Simulation summary

[DFT (PBEsol)] TiNbSi4 (space group Amm2), -1.5% uniaxial strain along [001]: N(E) within ~0.2 eV of EF = 0.407 states/eV per atom, strain-induced change in total energy = 1.940 meV/atom, uniaxial normal stress (compression negative) = -2.803 GPa
[DFT (PBE)] CaAl2HfO6 (space group R32) (remark: doubtful: it includes the strain energy of another functional's geometry): enthalpy of formation = -3.1 eV per atom
[DFT (PBEsol)] MgSnAs2 (space group R3m), -4.5% uniaxial strain along [0001] (remark: doubtful): N(E) within ~0.2 eV of EF = 0.062 states/eV per atom
[WC] WTiCN (space group P3̄m1), (0001) biaxial strain, ε = +0.75% (remark: doubtful: it includes the strain energy of another functional's geometry): strain-induced change in total energy = 0.096 meV/atom
[MACE-MPA-0 (machine-learned potential)] B₅P₃As₂ (space group R3m): B0 = 168 GPa
[MACE-MPA-0 (machine-learned potential)] Cd₄Zn₂SSe₅ (space group P3m1): enthalpy of formation = -0.7 eV per atom
[rev-vdW-DF2] InScPBr (space group P4mm): unit-cell edge length a = 3.629 Å, lattice parameter c = 8.417 Å, D_calc = 4.055 g/cm^3, mean nearest-neighbour distance = 2.801 Å
[PBE+U] Sr₅Cr₅O₁₄ (space group P3̄m1): net magnetization = 0.0 Bohr magnetons per atom
[r²SCAN+rVV10] nickel bismuthide (space group P6₃/mmc), constrained to the NiSb lattice: net magnetization = 0.0 Bohr magnetons per atom
[PET-OMat-S (machine-learned potential)] trisodium phosphate (space group I4̄2m): lowest optical phonon frequency at Γ (imaginary shown as negative) = 129.5 1/cm
[DFT (PBEsol)] Sc₃GaN₄ (space group R3̄m), (0001) biaxial strain, ε = -2.4%: strain-induced change in total energy = 20.82 meV/atom, mean in-plane stress σ∥ (positive = tensile) = -13.20 GPa
[DFT-LDA] L12 Pt3Ag (space group Pm-3m), +0.5% biaxial strain in the (110) plane: N(E) within ~0.2 eV of EF = 0.857 states/eV per atom, strain-induced change in total energy = 0.837 meV/atom, mean in-plane stress σ∥ (positive = tensile) = 1.875 GPa
[DFT (PBEsol)] SbGaNAs (space group P3m1): D_calc = 6.005 g/cm^3, mean nearest-neighbour distance = 2.230 Å, unit-cell edge length a = 3.583 Å, lattice parameter c = 13.95 Å, first-shell ⟨d⟩ at the Sb site = 2.277 Å
[DFT-LDA] SrMg₂Bi₂ (space group P3̄m1), uniaxially strained by +2.4% along [112̄0]: strain-induced change in total energy = 3.344 meV/atom, uniaxial normal stress (compression negative) = 1.463 GPa
[GFN1-xTB (tight binding)] GaAs (space group R-3m): B0 = 50 GPa [measured: GaAs (zincblende, F-43m): bulk modulus = 75.3 GPa]
[MACE-MPA-0 (machine-learned potential)] Sc3YAl2N6 (space group Cm): enthalpy of formation = -1.5 eV per atom